Calculated properties

Mg4Mn4SiGe3 (I4mm)
functional: DFT-PBEsol
DOS within ~0.4 eV of EF: 0.544 states/eV per atom
spin polarization near the Fermi level: -10.80 %
Voigt–Reuss–Hill shear modulus: 54.36 GPa
E_VRH: 136.7 GPa
maximum phonon frequency at Γ (simulation cell): 357.6 1/cm
maximum local spin moment: 1.978 Bohr magnetons

MnBeGeSiAs4 (I-4)
functional: BEEF-vdW
DOS within ~0.4 eV of EF: 0.134 states/eV per atom
spin polarization near the Fermi level: -4.38 %
maximum local spin moment: 4.054 Bohr magnetons
Be2GeSiAs4–Mn2GeSiAs4 mixing energy (I-4 endmembers as reference): 24.02 meV atom⁻¹